| Crystal | System | Theory | Remark | Reaction energy of the ligand's uptake [eV] |
|---|---|---|---|---|
| fluorinated monoclinic ZrO2(-111), with 18.0 F per nm² | reaction Zr(PEt3)* + PEt3(g) → Zr(PEt3)2* at a top Zr atom (originally bonded to 6 F; already out on the surface, 6.4 Å from its lattice site), in a rebuilt form of the surface, 1.33 nm² cell | rev-vdW-DF2//r²SCAN+rVV10 | not checked against measurements; a state may be metastable; crowded by its periodic images; the surface has many rebuilt forms, and lower ones may exist; the surface is metastable, as it has a lower form | -1.44 |
| (110) MgF₂ | reaction Mg(acnac)* + F* + Hacnac(g) → Mg(acnac)2* + HF(g) (acnac = 4-iminopent-2-en-2-olate) at a top Mg atom (originally bonded to 5 F), 1.58 nm² cell | ωB97M-V//r²SCAN+rVV10 | not checked against measurements; a state may be metastable | 1.05 |
| HfF4(-111) | reaction Hf(OCH3)* + F* + Si(CH3)3(OCH3)(g) → Hf(OCH3)2* + SiF(CH3)3(g) at a top Hf atom (originally bonded to 6 F), 1.78 nm² cell | rev-vdW-DF2//r²SCAN+rVV10 | not checked against measurements; a state may be metastable | -0.28 |
| sixfold-coordinated site on ScF₃(100) | reaction ScBr2* + F* + HBr(g) → ScBr3* + HF(g) at a top Sc atom (originally bonded to 6 F), 1.62 nm² cell | rev-vdW-DF2//r²SCAN+rVV10 | not checked against measurements; a state may be metastable | 0.82 |